Compound & System & Theory & Shortest Pt-Br distance (center to ligand) [Å] & Longest Pt-Br distance (center to ligand) [Å] & Smallest Br-Pt-Br angle [degrees] & Largest Br-Pt-Br angle [degrees] \\
\hline
gaseous PtBr4⁻ & doublet, anion of: platinum tetrabromide & ωB97X-D3(BJ) & 2.365 & 2.441 & 90 & 177 \\